Calculated properties

HSE06 at r²SCAN's lattice gives S on Si's site in 4H-SiC (space group P63mc) (4H polytype, charge -2, C1 symmetry) a ⟨d(S–C)⟩ over 2 C neighbors of the defect S of 1.832 angstrom.